DFT results

Formula; Space group; System; Method; Remark; Volume [Å³/atom]
HfZrGeSnO8; I-4; -; PBEsol; -; 11
LiLaTi2O6; I-42m; -; PET-OMAD-S (machine-learned potential); -; 11
ScVSi2; Pmn2_1; biaxial ε∥ = -1%, (001) plane; PET-MAD-S 1.6 (machine-learned potential); -; 15
SrY2Si2; P4mm; uniaxial [001] strain of -1%; SevenNet-0 (machine-learned potential); doubtful: it relaxed to a cell whose proportions differ from the given one's by over 8%; 36
AuCr2GaO4; C2/m; -; PBE; not the ground state; 12
CaAg2GeO4; I-42m; +2.4% uniaxial strain along [100]; LDA; -; 15
PbSi3C2Ge2; Cmm2; uniaxial [001] strain of -1%; GFN1-xTB (tight binding); -; 17
FeCr2Se4; C2/m; biaxial ε∥ = +1.5%, (010) plane; MACE-MPA-0 (machine-learned potential); -; 20